{"formula": "Zr2N2Se", "sg": "#12", "xc": "PET-OMat-S (machine-learned potential)", "mean atomic volume [Å³/atom]": 15.5}
{"formula": "hafnium zirconium tantalum silicide HfZrTa2Si2", "sg": "#107", "xc": "r2SCAN+SOC", "E_form [eV per atom]": -0.73}
{"formula": "rocksalt silicon monotelluride", "xc": "r2SCAN-L", "remark": "doubtful: it includes the strain energy of another functional's geometry", "ΔE (vs. Cmc21 phase) [meV/atom]": 316.3}
{"formula": "intermetallic Sc2AlHg", "sg": "#225", "xc": "PET-OMat-S (machine-learned potential)", "remark": "without LO-TO splitting", "highest optical phonon frequency at Γ [1/cm]": 245}